DFT results

When monoclinic In2N5Sc2Y (C2/m) is calculated with DFT-PBE, the hole mass (harmonic mean over directions) is 0.669 m_e. When triclinic HgMgOS5Si2 (P1) is calculated with WC, the hole mass (harmonic mean over directions) is 0.701 m_e and the energy of mixing from MgHgSi2O6 and MgHgSi2S6 in the R3 structure is 93.43 meV/atom. When tetragonal O2PtZn (P4/nmm) is calculated with DFT-PBE (remark: doubtful), the hole mass (harmonic mean over directions) is 2.771 m_e. We ran DFT-PBEsol on Zn3CdS2Se2 (Pm) and found that its hole mass (harmonic mean over directions) is 0.251 m_e. When rhombohedral Cl2CsO6Rb (R3m) is calculated with mBJ (remark: doubtful), the hole mass (harmonic mean over directions) is 6.748 m_e. We ran DFT-PBE on Al5P3Sb2 (I-4m2) and found that its hole mass (harmonic mean over directions) is 0.265 m_e. When MgZnSi2O6 (R3) is calculated with DFT-PBE (remark: doubtful), the hole mass (harmonic mean over directions) is 2.401 m_e. When orthorhombic Ba2Hf4O12PbSn (Pmm2) is calculated with DFT-PBE (remark: doubtful), the hole mass (harmonic mean over directions) is 2.381 m_e. When a sheet of 2H-SnS2 (P-3m1) (5 layers) is calculated with PBE+D3(BJ), the hole mass (harmonic mean over directions) is 1.880 m_e. When CaPbS2 (R-3m) is calculated with DFT (LDA), the hole mass (harmonic mean over directions) is 0.301 m_e. We ran DFT (LDA) on trigonal AgCl6Cs2Ga (P-3m1) (remark: doubtful) and found that its hole mass (harmonic mean over directions) is 2.851 m_e. We ran DFT-PBEsol on rhombohedral Ge4N8SiSn (R3m) and found that its hole mass (harmonic mean over directions) is 0.714 m_e, its shear modulus (Hill average) is 162.0 GPa, its Young's modulus (Hill average) is 393.9 GPa, its elastic constant C11 is 474.4 GPa, its elastic constant C12 is 128.8 GPa and its elastic constant C13 is 94.20 GPa. When tetragonal Al2BaNb2O12Sr3 (I4mm) is calculated with DFT-PBEsol (remark: doubtful), the hole mass (harmonic mean over directions) is 1.420 m_e. When BaSrZrTiO6 (Pmmm) is calculated with revPBE (remark: doubtful), the hole mass (harmonic mean over directions) is 1.352 m_e. We ran revTPSS on a sheet of MgSn5O6 (Pm) (1 layer) (remark: doubtful) and found that its hole mass (harmonic mean over directions) is 4.526 m_e. When a two-dimensional structure of hexagonal BN (P-6m2) (number of layers: 1) is calculated with r²SCAN+rVV10, the hole mass (harmonic mean over directions) is 0.652 m_e.